Computed values

Within HSE06 on r2SCAN geometries, an In atom (bonded to 5 O and 1 H; to 6 O without the defect; 2.25 Å from the defect) at an O vacancy holding two H (charge 0; as two H on metals; the missing O was bonded to 2 In and 1 Ga; nearest metals Ga at 1.8 Å, In at 2.3 Å, In at 2.4 Å, Ga at 3.2 Å and Ga at 3.4 Å) in low-density amorphous structure of InGaZnO4 at 5.24 grams per cubic centimetre (remark: such values missed their lab check, which had only other elements; a learned potential made the glass) is found to have a ¹¹⁵In quadrupolar coupling constant C_Q of -137 MHz.